DFT results

the elementary step MoO₂(CH₃)Cl* + H* → MoO₂Cl* + CH₄* on Mo(110) was studied in optB88-vdW//rev-vdW-DF2 (remark: this method puts whole depositions too far uphill), where its reaction energy (each species adsorbed separately) equals 0.27 eV. Within RPBE//rev-vdW-DF2, c-[CH(O)CHCHCHCH]* + O* → c-[CCHCH(O)CHCH]* + OH* on Ru(101̄1) (remark: not checked against measurements) is found to have a reaction energy (each species adsorbed separately) of 0.55 eV. The reaction MoCl5 → MoCl4* + Cl* at a full inhibitor layer of pyrrole (bound by pyrrole → C4H4N* + ½ H2; 4.7 per nm²) on W(110) (clean surface) (1.48 nm² periodic slab model) was studied in rev-vdW-DF2//r2SCAN+rVV10 (remark: not checked against measurements), where its reaction energy (from the separated reactants to the adsorbed products) equals -0.81 eV. the reaction CH4* → CH3* + H* on Si-terminated C49-TiSi2(021) (axes a < c < b) was studied in r2SCAN+rVV10//rev-vdW-DF2 (remark: not checked against measurements), where its reaction energy (each species adsorbed separately) equals -0.73 eV. Within rev-vdW-DF2//r2SCAN+rVV10, the reaction MoO2Cl2 → MoO2Cl2* (in which the surface's O-Si bond parts) at a full inhibitor layer of (dimethylamino)trimethylsilane (bound by SiMe3(NMe2) → SiC3H9* + C2H6N*; 0.7 per nm²) on dehydrated surface of amorphous SiO₂ bearing strained, exposed Si centers and 1.4 free OH groups per square nanometer (1.45 nm² periodic slab model) (remark: not checked against measurements; one patch of a glass that a learned potential made; the slab has a lower form) is found to have a reaction energy (from the separated reactants to the adsorbed products) of -1.37 eV. the reaction cyclo[C(CH3)N(CH3)SiN(CH3)]* → SiN(C(CH3)(NCH3))(CH3)* on Ir(111) was studied in RPBE//rev-vdW-DF2 (remark: not checked against measurements), where its reaction energy (each species adsorbed separately) equals -0.70 eV. the elementary step RhCl(CO)₂* + Si* → Rh(CO)₂* + SiCl* on Rh(211) was studied in optB88-vdW//rev-vdW-DF2 (remark: this method puts whole depositions too far uphill), where its reaction energy (each species adsorbed separately) equals -0.13 eV. Within RPBE//rev-vdW-DF2, the reaction Al(CH3CH(CH2)CH3)2Br* → Al(CH3CH(CH2)CH3)2* + Br* on Al-terminated Al3Ti(110) (remark: this method puts whole depositions too far uphill) is found to have a reaction energy (each species adsorbed separately) of -0.26 eV.